When tin(II) telluride in #194 is calculated with optB86b-vdW (remark: doubtful), the effective mass of electrons is 1.10 mₑ.
We ran revPBE+D3 on CdZn2Te3 in C2221 (+2.25% biaxial strain in the (100) plane, other dimensions held) and found that its effective mass of electrons is 0.08 mₑ.
We ran PBE+D3(BJ) on ZnSnS3 in #148 and found that its effective mass of electrons is 0.13 mₑ.
We ran GGA-PBEsol on Na4SeSO8 in #22 and found that its effective mass of electrons is 0.66 mₑ.
We ran GGA-PBE on Y9Sc2InN12 in C2/m (+3% uniaxial strain along [001], other dimensions held) (remark: doubtful) and found that its effective mass of electrons is 0.26 mₑ.
When PbZrO3 in Amm2 is calculated with DFT-LDA, the effective mass of electrons is 0.33 mₑ.
When Mo4SeTe7 in #6 (ε_biax = -2.4% in the (001) plane) is calculated with SCAN (remark: doubtful), the effective mass of electrons is 0.43 mₑ.
When alpha-tellurium dioxide (ε_[110] = -3.6%, uniaxial) is calculated with GGA-PBEsol, the effective mass of electrons is 0.73 mₑ.
When W3MoO12 in I4mm is calculated with GGA-PBEsol (remark: doubtful), the effective mass of electrons is 0.23 mₑ.
When lanthanum scandate in #156 is calculated with LAK, the effective mass of electrons is 1.03 mₑ.
We ran PW91 on beta-germanium(IV) nitride in #176 ((0001)-plane biaxial strain: +3%, cell clamped out of plane) and found that its effective mass of electrons is 0.20 mₑ.
When SrMgGe in #216 is calculated with vdW-DF-cx, the effective mass of electrons is 0.09 mₑ.
We ran SCAN on BaSrZr2O6 in #121 and found that its effective mass of electrons is 0.70 mₑ.
When LaLuAl2O6 in #121 (at 6 GPa) is calculated with r2SCAN+D3(BJ), the effective mass of electrons is 0.68 mₑ.
When SrAl2ZrO6 in #155 (at 4 GPa) is calculated with GGA-PBEsol (remark: doubtful), the effective mass of electrons is 1.39 mₑ.
When Mg4SSeTe2 in Imm2 is calculated with GLLB-SC, the effective mass of electrons is 0.32 mₑ.
When GeSi3O8 in #10 (ε_biax = -1% in the (010) plane) is calculated with GGA-PBEsol, the effective mass of electrons is 0.47 mₑ.
When LaYAl2O6 in #155 (ε_[11-20] = +2.4%, uniaxial) is calculated with r2SCAN meta-GGA (remark: doubtful: the cells may differ in a second way, such as a distortion that only some of them made, so their differences needn't come from the stated change), the effective mass of electrons is 1.03 mₑ.
We ran GGA-PBEsol on YScTa2O8 in P2 (remark: doubtful) and found that its effective mass of electrons is 1.74 mₑ.
When cubic rubidium magnesium fluoride is calculated with PBE+D3(BJ), the effective mass of electrons is 0.47 mₑ.
When NaNbO2S in #123 (at 5 GPa) is calculated with optB88-vdW (remark: doubtful), the effective mass of electrons is 0.25 mₑ.
When K2TaNbO6 in P4mm (-0.75% uniaxial strain along [100]) is calculated with optB88-vdW, the effective mass of electrons is 0.41 mₑ.
When Cs4RhAuC4 in P-3m1 is calculated with GGA-PBEsol, the effective mass of electrons is 0.44 mₑ.
We ran GGA-PBE on SnWO5 in Pm and found that its effective mass of electrons is 0.60 mₑ.
We ran GGA-PBEsol on Mg2CdO3 in #71 (ε_biax = +1.5% in the (001) plane) and found that its effective mass of electrons is 0.25 mₑ.
When MgIr2O4 in #227 (ε_biax = +1% in the (001) plane) is calculated with GGA-PBEsol (remark: doubtful), the effective mass of electrons is 0.52 mₑ.
We ran DFT-LDA on SnPtS4 in #12 (ε_biax = -1% in the (100) plane) and found that its effective mass of electrons is 0.38 mₑ.
When Sc2Ge2S5 in P-3m1 is calculated with GLLB-SC, the effective mass of electrons is 0.41 mₑ.
We ran r2SCAN meta-GGA on Pb2SbCl in #156 and found that its effective mass of electrons is 0.36 mₑ.
When HgZn5Se6 in Pm (+2% biaxial strain in the (001) plane, other dimensions held) is calculated with r2SCAN meta-GGA, the effective mass of electrons is 0.09 mₑ.
We ran GLLB-SC on potassium zirconate in #62 and found that its effective mass of electrons is 0.59 mₑ.
When Sr2ScNbO6 in #25 is calculated with GGA-PBEsol (remark: doubtful), the effective mass of electrons is 0.95 mₑ.